Calculated properties

hafnium- and carbon-doped cubic rocksalt AlN (8.33% of cation sites and 8.33% of anion sites, respectively) (stress-free, one quasi-random Al44Hf4C4N44 cell) was studied in HSE06 on r²SCAN+rVV10 geometries (remark: the same calculation in r2SCAN+rVV10 missed its lab check), where its energy referenced to the wurtzite polymorph equals 290.9 meV per formula unit.
Within rev-vdW-DF2//r²SCAN+rVV10, the reaction Ru(tmm)(CO)3 → Ru(tmm)(CO)2* + CO (Ru(tmm)(CO)3 = tricarbonyl(trimethylenemethane)ruthenium) at a full inhibitor layer of ethanol (bound by EtOH + OH* → C2H5O* + H2O; 5.4 per nm²) on amorphous Al2O3 with 7.2 OH per nm² (1.11 nm² cell) (remark: not checked against measurements; from a constrained structure, not a true saddle; one patch of a glass that a learned potential made; the slab has a lower form) is found to have a saddle-point energy relative to the isolated reactants of 4.63 eV, a barrier height measured from the adsorbed state of 5.10 eV and an ETS(inhibited) − ETS(uninhibited), each at its best site of 3.76 eV.
Within HISS, holes self-trapped as a peroxide in the +2 charge state in amorphous indium zinc oxide (In:Zn atomic ratio 1:2) (Fermi level at the conduction band minimum, against the perfect film) (remark: a learned potential made the glass; not checked against measurements, and a related check on crystals missed) is found to have a standard deviation over sites at the top of the valence band of the formation energy (charge +2) of 0.36 eV.
B on Si's site next to interstitial Cu in alpha-quartz SiO2 [P3221] (charge -1, spin 1/2, about C2 symmetry, nucleus: O with 1 B at 1.51 Å, 1 Si at 1.61 Å and 1 Cu at 2.07 Å, 2.07 Å from the atom with the most spin, mean of 2 alike) was studied in DFT-HSE06 (remark: this charge is never the stable one), where its Np↑ − Np↓ in the atom's PAW sphere equals 0.009 electrons.
Within PBEsol + dilute-defect thermodynamics, a silicon vacancy defect in Mo3Si [Pm-3n, #223] (remark: not checked against measurements) is found to have a low-temperature effective formation energy at exact stoichiometry of 3.02 eV.
the NH3-aided reaction of Si(NHSiH3)2F-NHSiH3 (SiN cluster model) with liquid water to break the Si-N bond (3 further explicit waters, etchant at 1 mol/L, associative path) was studied in ωB97M-V/SMD//B3LYP-D4 (remark: this method missed its lab check), where its ΔEel(separated reactants → reactant complex) equals -32.7 kJ/mol, its electronic energy ΔE of transition state 1 (hydrogen transfer and Si–O bond formation) referenced to the free reactants equals -10.8 kJ/mol, its relative electronic energy of the first intermediate (adduct, separated reactants = 0) equals -67.1 kJ/mol, its electronic energy change from the isolated reactants to transition state 2 (hydrogen transfer) equals -32.3 kJ/mol, its electronic energy of the second intermediate (adduct) relative to the isolated reactants equals -56.4 kJ/mol and its third-step (Si–N bond scission) transition-state electronic energy relative to the reactants at infinite separation equals -43.8 kJ/mol.
Within LAK with a full core hole on r²SCAN geometries, an O atom (neighbours Ga at 1.95 Å (which has 3 O), Ga at 1.96 Å (5 O), In at 2.06 Å (4 O); 2.37 Å from the defect) at an O vacancy (charge 0; the missing O was bonded to 2 In, 1 Ga and 1 Zn; nearest metals Ga at 1.4 Å, In at 2.0 Å, Zn at 2.5 Å, In at 2.7 Å and Zn at 3.2 Å) in amorphous InGaZnO4 (1 eV broadening, energy scale calibrated to ZnO's measured peak) (remark: not checked against measurements; a learned potential made the glass) is found to have a maximum cross-section σ_max of the 1st of 3 O K-edge absorption peaks of 0.88 Mb, an O K-edge XAS peak cross-section (peak 2 of 3) of 0.88 Mb and an O K-edge XANES intensity at the top of peak 3 of 3 (as a cross section) of 0.50 Mb.
Within PBE0-D3(BJ), the gas-phase reaction WOBr → WO + Br (remark: not checked against measurements; spin-orbit coupling is treated only roughly; a ground state's spin is unsure) is found to have an enthalpy of reaction at 298 K of 399.3 kJ/mol and a molar reaction entropy at 298 K, 1 bar of 90 J/(mol K).